Computed values

Task: estimate the r2SCAN result for Sr2LaTaO6 (Pc).
Answer: mass per unit volume 6.56 g cm⁻³, energy relative to competing phases 1 meV/atom and crystal binding energy relative to isolated atoms 6.63 eV per atom

Task: estimate the AFQMC on the volume (with the RPA's size correction) result for CuAl₃As₂Se₂ (P-4m2, #115).
Answer: bulk modulus from auxiliary-field quantum Monte Carlo 78 GPa, volume from auxiliary-field quantum Monte Carlo 22.20 Å3/atom and auxiliary-field quantum Monte Carlo correction to the volume -0.1 %